Q: What does PBEsol (partly with r2SCAN force constants) + T-matrix and Boltzmann transport give for P on Si's site in 4H-SiC (P63mc) (4H polytype, quasi-cubic (k) Si site, charge +1, no free-carrier scattering, 1e20 defects/cm³) (remark: the same calculation in r2SCAN missed its lab check on dopants that give free carriers; the defect's scattering is probably a little low)?
A: The lattice thermal conductivity at 300 K (perpendicular to c) is 435 W/(m K) and the lattice thermal conductivity at 300 K (along c) is 355 W/(m K).